Computed values

| Crystal | Space group | System | Theory | Remark | Formation enthalpy [eV] |
|---|---|---|---|---|---|
| lithium beryllium phosphide (LiBeP) | P4/nmm, no. 129 | point defect V<sub>P</sub>[0], 48-atom cell, from the pure elements | vdW-DF | doubtful: it includes the strain energy of another functional's geometry | 3.79 |
| Al<sub>4</sub>GaAs<sub>3</sub>Sb<sub>2</sub> | Cm, no. 8 | point defect As<sub>Al</sub>[0] (site 2 of 4), 30-atom cell, from the pure elements | PBE+D4 | doubtful: it includes the strain energy of another functional's geometry | 1.68 |